{"formula": "low quartz (SiO2)", "case": "point defect Ag_Si, spin-polarized, total moment 1 μB at charge state 0 and 0 μB at charge state -1", "xc": "HISS", "remark": "a lower electronic state was found; one vibration describes it poorly; from an extrapolated curve; such barriers missed their lab check, and real ones can be far lower", "classical capture barrier from the configuration-coordinate curves (hole capture at charge -1) [eV]": 1.02}
{"formula": "antipolar o-ZrO2 (Pbca) with 3.12% of cation sites occupied by Ca and 3.12% by W", "case": "0 GPa, Zr30CaWO64 quasirandom supercell, single configuration", "xc": "r2SCAN+rVV10", "mean Bader charge of Ca [e]": 1.58, "mean Bader charge of Zr [e]": 2.69, "mean Bader charge of W [e]": 3.14, "mean Bader charge of O [e]": -1.33}
{"formula": "aqueous cleavage of the Si-O bond of Si(CH=CH2)(CH3)2-OSiH3 (a cluster model of a silylated oxide or low-k film) by HF with H3O⁺", "case": "reactants plus 3 explicit H2O, preformed etchant complex conc. 1 M, direct non-adduct route", "xc": "ωB97M-V/SMD//B3LYP-D4", "remark": "this method missed its lab check; the change with temperature is unreliable", "Gibbs energy barrier at 80 °C (largest rise from the reactants or any minimum reached first) [kJ/mol]": 89.5, "log10 of the Eyring rate per bond in s⁻¹ (80 °C, 1 mol/L of preassociated etchant)": -0.4}
{"formula": "beta-Si3N4", "case": "point defect Ce_Si", "xc": "DFT-HSE06", "remark": "less sure for a partly filled d or f shell; the host's gap may be too narrow; not checked against measurements", "transition level above valence band (-1/-2) [eV]": 5.37, "transition level below conduction band (-1/-2) [eV]": 0.39}